DFT results

Calculations on Sn substituting for Sb in In3P2Sb (space group P3m1) (1 in 4) with r²SCANh yield a calculated occupied-unoccupied gap of 0.000 eV. Calculations on a neutral vacant Na site (4-fold site) in NaS2 (space group I-42d, no. 122) (Na-rich case, periodic cell with 24 atoms) with SevenNet-0 (machine-learned potential) yield a formation energy of 1.98 eV. Calculations on the (10-10) face of Mg3Li2Au (space group P-3m1, no. 164) (8.0-Å-thick slab) with SevenNet-0 (machine-learned potential) yield a γ_surf of 0.61 J/m². With DFT (PBE), we obtain for MnRh2O4 (space group Fd-3m) (remark: not the ground state) a largest atomic spin magnetic moment of 4.266 Bohr magnetons. With DFT (PBE), we obtain for the (010) face of LiCoF4 (space group P2_1/c, no. 14) (9.6-Å-thick slab) (remark: not the ground state) a valence band maximum below the vacuum level of 7.83 eV. Calculations on the (11-20) face of CdZnSeTe (space group R3m, no. 160) (6.6-Å-thick slab) with PBE+D3 (remark: doubtful: it includes the strain energy of another functional's geometry) yield a γ_surf of 0.45 J/m². With PET-MAD-S 1.6+D3(BJ) (machine-learned potential), we obtain for an ultrathin sheet of SnPtS4 (space group P2/m, no. 10) (layer count 2) a cleavage energy of 0.39 J/m². With PET-OMat-S (machine-learned potential), we obtain for a Zn-for-Li substitution in Li2AuP (space group P6_3/mmc, no. 194) (sublattice concentration 1/16) a ΔE_sub of 1.38 eV.